Calculated properties

crystal, space group, theory, mean atomic volume [A^3/atom]
In3Ga2P5, Imm2, PET-MAD-S 1.6 (machine-learned potential), 23.4
NbVO5, Cm, PET-MAD-S 1.6 (machine-learned potential), 13.1
ordered In0.5Al0.5P0.5As0.5, #25, r2SCAN meta-GGA, 24.2
In2GaAlN4, Cm, DFT (PBEsol), 13.3
MgSnPbBr6, P312, DFT (PBEsol), 31.1
MnTe2Zn, #164, DFT (PBE), 24.3
ordered In0.2Ga0.4Al0.4P, #44, DFT (PBEsol), 21.2
H4HfV2, #88, optB86b-vdW, 8.1